crystal	system	functional	decelerating force on the departing fragment at 112.3 fs [eV/Å]	decelerating force on the departing fragment at 136.3 fs [eV/Å]	decelerating force on the departing fragment at 161.8 fs [eV/Å]	decelerating force on the departing fragment at 193.3 fs [eV/Å]	decelerating force on the departing fragment at 232.3 fs [eV/Å]	decelerating force on the departing fragment at 269.8 fs [eV/Å]
initially bare monoclinic HfO2(-111), then modified (added HCl: 0.8 per nm²)	recoil ejection of HfCl from the surface, kick along the outward normal to the group HfCl as a whole with ligands that it shared with its neighbours, which has 6 Hf-O and 2 Cl-Hf bonds to the surface and whose Hf lies 1.82 Å below the highest atom, 1.31 nm² cell at 0 K, one trajectory after a recoil of 22.91 eV, the departing fragment being the kicked atoms with any ligands that hung on them, less any that have broken away	r2SCAN molecular dynamics	1.23	0.56	2.08	3.48	-0.92	2.25